Computed values

HSE06 predicts that glaserite-type V2YbK3O8 (remark: 4f levels left out) has a theoretical energy separation between the highest filled and lowest empty states of 4.848 eV.

HSE12 gives a neutral O interstitial in SrAg5 (space group F-43m) (24-atom cell) a near-Fermi-level density of states (DOS, window half-width ≈ 0.4 eV) of 0.250 states/eV per atom.

PBEsol gives the (001) surface of CaCs4F5 (space group I4/m) (9.0 Å thick film) a surface formation energy of 0.2 J m⁻².

PBEsol predicts that SnCe3La3Mg (space group P-4m2) has a ΔEf of -0.1 eV atom⁻¹.

r2SCAN predicts that AuPtCa2N (space group P4/mmm) has a near-Fermi-level density of states (DOS, window half-width ≈ 0.4 eV) of 0.422 states/eV per atom.

r2SCAN predicts that the (010) surface of AuAsTe (space group Cm) (6.0 Å thick film) (remark: doubtful: the gap is so narrow that the bands may be crossed or inverted) has a theoretical bandgap of 0.1 eV.

r2SCAN gives the (001) surface of La2AsSe (space group I41/amd) (9.1 Å thick film) a mean nearest-neighbour (NN) spacing of 3.013 angstrom, an extent of the slab's atomic coordinates along the surface normal of 6.298 angstrom and a min. internuclear distance of 2.945 angstrom.

MACE-MPA-0 (machine-learned potential) predicts that Zn5Ag4Pd (space group P4/mmm) has a lowest optical phonon frequency at Γ (imaginary shown as negative) of 44.48 cm⁻¹.

r2SCAN predicts that LuHOSe (space group P21/m) has a cell volume per atom of 16 Å3/atom.

r2SCAN gives Ga substituting for Au (next to 10 Au and 2 Sc) in ScAu5 (space group P-62m) (1 in 30) a near-Fermi-level density of states (DOS, window half-width ≈ 0.4 eV) of 0.466 states/eV per atom.

HSE06 predicts that the (100) surface of PdYBC (space group P4/nmm) (11.1 Å thick film) has a theoretical bandgap of 0.0 eV.

r2SCAN+SOC gives neutral V_Zr (next to 11 Zr) in Zr11Y (space group P6/mmm) (supercell of 36 atoms, under zirconium-rich conditions) (remark: doubtful: it includes the strain energy of another functional's geometry) an E_f of 1.2 eV.